DFT results

## monoclinic HfO2 [P21/c], Nb on Hf's site next to interstitial H, charge +1, spin 1/2, about C1 symmetry, nucleus: Hf with 7 O at 2.04 to 2.24 Å, 3.38 Å from the atom with the most spin
PBEsol on HSE06 geometries results
remark: hardly checked against measurements for such a metal; the isotropic part lacks core polarization
A_iso(¹⁷⁷Hf): 23.4 MHz
dipolar ¹⁷⁷Hf hyperfine coupling constant T (A∥ = a_iso + 2T): -0.49 MHz

## HfSiO4 [I41/amd], Al on Si's site next to P on Si's site, charge +1, spin 1/2, about Cs symmetry, nucleus: Hf with 8 O at 2.06 to 2.29 Å, 2.2 Å from the atom with the most spin
HSE06 results
remark: the isotropic part lacks core polarization
A_iso(¹⁷⁷Hf): -14.1 MHz
dipolar ¹⁷⁷Hf hyperfine coupling constant T (A∥ = a_iso + 2T): -0.82 MHz

## aluminum nitride, Be_Al-Hf_Al associate, charge -1, spin 1/2, about C1 symmetry, nucleus: Hf with 5 N at 2.00 to 2.74 Å, part of the defect and with the most spin
r2SCAN on HSE06 geometries results
remark: hardly checked against measurements for such a metal; the orbital term is left out, and may be large; the isotropic part lacks core polarization
A_iso(¹⁷⁷Hf): 101 MHz
dipolar ¹⁷⁷Hf hyperfine coupling constant T (A∥ = a_iso + 2T): 18.7 MHz

## HfZrO4 [Pc], La on Hf's site next to a vacancy of O, polar orthorhombic phase, Hf and Zr in alternate (001) planes, charge +2, spin 1/2, on the O site with 2 Hf and 1 Zr at a mean 2.11 Å, about C1 symmetry, nucleus: Hf with 7 O at 2.01 to 2.24 Å, 2.2 Å from the atom with the most spin
PBEsol on HSE06 geometries results
remark: the defect's images may have set the spin's place; the isotropic part lacks core polarization
A_iso(¹⁷⁷Hf): -16.9 MHz
dipolar ¹⁷⁷Hf hyperfine coupling constant T (A∥ = a_iso + 2T): -0.47 MHz

## cubic yttrium oxide [Ia-3, #206], Ge_Y-Hf_Y associate, charge -1, spin 1/2, on the Y site with 6 O at a mean 2.28 Å and the Y site with 6 O at a mean 2.28 Å, about C1 symmetry, nucleus: Hf with 6 O at 1.97 to 2.22 Å, part of the defect, 3.86 Å from the atom with the most spin
PBEsol on HSE06 geometries results
remark: the isotropic part lacks core polarization
A_iso(¹⁷⁷Hf): -0.63 MHz
dipolar ¹⁷⁷Hf hyperfine coupling constant T (A∥ = a_iso + 2T): 0.07 MHz

## β-Ga2O3 [C2/m], Hf on Ga's site next to Zn on Ga's site, charge +1, spin 1/2, on the Ga site with 4 O at a mean 1.84 Å and the Ga site with 6 O at a mean 2.00 Å, about C1 symmetry, nucleus: Hf with 6 O at 1.97 to 2.18 Å, part of the defect, 4.7 Å from the atom with the most spin
HSE06 results
remark: the isotropic part lacks core polarization
A_iso(¹⁷⁷Hf): 0.02 MHz
dipolar ¹⁷⁷Hf hyperfine coupling constant T (A∥ = a_iso + 2T): 0.08 MHz

## beta-Si3N4 [P63/m], C on Si's site next to Hf on Si's site, charge +1, spin 1/2, about C1 symmetry, nucleus: Hf with 5 N at 1.99 to 2.78 Å, part of the defect, 3.22 Å from the atom with the most spin
PBEsol on HSE06 geometries results
remark: the isotropic part lacks core polarization
A_iso(¹⁷⁷Hf): -6.35 MHz
dipolar ¹⁷⁷Hf hyperfine coupling constant T (A∥ = a_iso + 2T): -0.24 MHz

## alpha-quartz GeO2 [P3121], Hf on Ge's site next to Si on Ge's site, charge +1, spin 1/2, about C1 symmetry, nucleus: Hf with 4 O at 1.90 to 2.10 Å, part of the defect, 2.1 Å from the atom with the most spin
DD-PBE0 on HSE06 geometries results
remark: HSE06, which gave the structure, may spread the hole too far; the isotropic part lacks core polarization
A_iso(¹⁷⁷Hf): -26.4 MHz
dipolar ¹⁷⁷Hf hyperfine coupling constant T (A∥ = a_iso + 2T): 1.71 MHz

## alpha-quartz SiO2 [P3221], Hf on Si's site next to Zr on Si's site, charge +1, spin 1/2, about C1 symmetry, nucleus: Hf with 4 O at 1.90 to 2.08 Å, part of the defect, 2.08 Å from the atom with the most spin
PBEsol on HSE06 geometries results
remark: the isotropic part lacks core polarization
A_iso(¹⁷⁷Hf): -21.4 MHz
dipolar ¹⁷⁷Hf hyperfine coupling constant T (A∥ = a_iso + 2T): 4.44 MHz

## hexagonal La2O3 [P-3m1], Hf on La's site next to a vacancy of La, charge -3, spin 1/2, about C1 symmetry, nucleus: Hf with 5 O at 1.99 to 2.13 Å, part of the defect, 4.05 Å from the atom with the most spin
r2SCAN on HSE06 geometries results
remark: not fully relaxed; probably depends on the cell's size; the isotropic part lacks core polarization
A_iso(¹⁷⁷Hf): 20.8 MHz
dipolar ¹⁷⁷Hf hyperfine coupling constant T (A∥ = a_iso + 2T): 0.19 MHz